Simulation summary

Within r2SCAN+rVV10, LuTeAt [Pmmn] is found to have a conduction-band effective mass of 0.63 m_e.
Within r2SCAN+rVV10, Ba2LaMnTe5 [Cmc21] is found to have a conduction-band effective mass of 6.10 m_e.
GaZrBr5 [C2/c] was studied in r2SCAN+rVV10, where its conduction-band effective mass equals 1.30 m_e.
Within r2SCAN+rVV10, CsAg3HfS4 [P-43m] is found to have a conduction-band effective mass of 0.35 m_e.
MnFe3Te4 [Cm] was studied in r²SCAN, where its conduction-band effective mass equals 2.60 m_e.
Within r2SCAN+rVV10, AcHBrCl [R3m] is found to have a conduction-band effective mass of 0.82 m_e.
Within r²SCAN, LaTiVO6 [P3] is found to have a conduction-band effective mass of 18.00 m_e.
C16H13CuIN2P [P-1] was studied in r2SCAN+rVV10, where its conduction-band effective mass equals 6.40 m_e.
Within r2SCAN+U, Li4MnGeO6 [C2] is found to have a conduction-band effective mass of 6.90 m_e.
CsLiPuTe3 [Cmcm] was studied in r2SCAN+rVV10, where its conduction-band effective mass equals 4.10 m_e.
Within r2SCAN+rVV10, BiCuP2Se6 [R-3] is found to have a conduction-band effective mass of 0.24 m_e.
SrZnOTe [P63mc] was studied in r²SCAN, where its conduction-band effective mass equals 0.23 m_e.